Calculated properties

TbNi2B2C(114) (space group I4/mmm, tetragonal), no spin
functional: DFT (r2SCAN)
surface energy: 2.01 J/m²

UCo3Si2 (uranium cobalt silicide) (space group C2/m, monoclinic), (11-1) surface
functional: r²SCAN+rVV10
surface energy: 2.49 J/m²

intermetallic CaAl12(110) (space group I4/mmm, tetragonal)
functional: DFT (r2SCAN)
surface energy: 0.91 J/m²

Cu2MgSiSe3S(010) (space group Cm, monoclinic)
functional: DFT (r2SCAN)
surface energy: 0.60 J/m²

La4Sb3O4(001) (space group I4/mmm, tetragonal)
functional: r²SCAN+rVV10
surface energy: 0.84 J/m²

ordered Ga0.75Al0.25N(10-1) (space group Cm, monoclinic)
functional: DFT (r2SCAN)
surface energy: 2.00 J/m²

NiHf15O32 (space group P1), (1-31) surface, no spin
functional: DFT (r2SCAN)
remark: may be polar
surface energy: 1.48 J/m²

MgGaAlO4 (magnesium gallium aluminum oxide) (space group Imma, orthorhombic), (110) surface
functional: DFT (r2SCAN)
surface energy: 1.71 J/m²

half-Heusler ZrRuSb(100)
functional: DFT (r2SCAN)
surface energy: 1.43 J/m²

HfTaSi (hafnium tantalum silicide) (space group Fmmm, orthorhombic), (101) surface
functional: DFT (r2SCAN)
surface energy: 2.59 J/m²

Sm2W3Si4 (space group P21/c), (011) surface
functional: DFT (r2SCAN)
surface energy: 1.74 J/m²

intermetallic Er3Ni7Be2(10-14) (space group R-3m, rhombohedral), no spin
functional: DFT (r2SCAN)
surface energy: 1.91 J/m²

Hf3Cu4Si2 (hafnium copper silicide) (space group P-62m, hexagonal), (11-21) surface
functional: DFT (r2SCAN)
surface energy: 2.06 J/m²

L12 Ag3In(211)
functional: DFT (r2SCAN)
surface energy: 0.85 J/m²

intermetallic WNi(101) (space group P2_1/m, monoclinic), no spin
functional: DFT (r2SCAN)
surface energy: 2.94 J/m²

K3BP2(010) (space group C2/c, monoclinic)
functional: r²SCAN+rVV10
surface energy: 0.33 J/m²